Simulation summary

harmonic transition-state theory on rev-vdW-DF2 predicts that the decomposition of surface-bound CH₃C(O)₂CHC(CH)O to surface-bound CH₃C(O)₂CHC(C)O and hydrogen adatom on Mo(110) (remark: this method missed its lab check on barriers) has a base-10 logarithm of the forward reaction rate constant in s⁻¹ at 200 °C of 5.1, a base-10 logarithm of the forward reaction rate constant in s⁻¹ at 300 °C of 6.6, a base-10 logarithm of the forward reaction rate constant in s⁻¹ at 400 °C of 7.6 and a log₁₀(k_−1/s⁻¹), reverse step, per site with θ = 1 for each reacting adsorbate, T = 300 °C of 3.2. harmonic transition-state theory on optB88-vdW//rev-vdW-DF2 predicts that Ir(cyclo[C(CHCH₃)CHCHCHCH])(cod)* → Ir(cod)* + cyclo[C(CHCH₃)CHCHCHCH]* on Ir(111) (cod: 1,5-cyclooctadiene) (remark: the same calculation in rev-vdW-DF2 missed its lab check on barriers) has a base-10 logarithm of the forward reaction rate constant in s⁻¹ at 200 °C of 10.2, a base-10 logarithm of the forward reaction rate constant in s⁻¹ at 300 °C of 10.8, a base-10 logarithm of the forward reaction rate constant in s⁻¹ at 400 °C of 11.2 and a log₁₀(k_−1/s⁻¹), reverse step, per site with θ = 1 for each reacting adsorbate, T = 300 °C of 5.3. harmonic transition-state theory on RPBE//rev-vdW-DF2 predicts that the fragmentation of surface-bound CH₃NH₂ into surface-bound CH₃ and NH₂ on the silicon-terminated (101̄1) face of MoSi₂ in its hexagonal form has a base-10 logarithm of the forward reaction rate constant in s⁻¹ at 200 °C of -9.8, a base-10 logarithm of the forward reaction rate constant in s⁻¹ at 300 °C of -5.8, a base-10 logarithm of the forward reaction rate constant in s⁻¹ at 400 °C of -3.0, a log₁₀(k_−1/s⁻¹), reverse step, per site with θ = 1 for each reacting adsorbate, T = 300 °C of -14.8 and a log10 of the reaction probability per gas-surface collision at 300 °C of -18.0. harmonic transition-state theory on r²SCAN+rVV10//rev-vdW-DF2 predicts that (CH₃)₂NNH₂(ads) → N(CH₃)₂(ads) + NH₂(ads) on Ru(0001) (remark: the same calculation in rev-vdW-DF2 missed its lab check on barriers) has a base-10 logarithm of the forward reaction rate constant in s⁻¹ at 200 °C of 9.3, a base-10 logarithm of the forward reaction rate constant in s⁻¹ at 300 °C of 10.0, a base-10 logarithm of the forward reaction rate constant in s⁻¹ at 400 °C of 10.5, a log₁₀(k_−1/s⁻¹), reverse step, per site with θ = 1 for each reacting adsorbate, T = 300 °C of -4.8 and a log10 of the reaction probability per gas-surface collision at 300 °C of 0.0.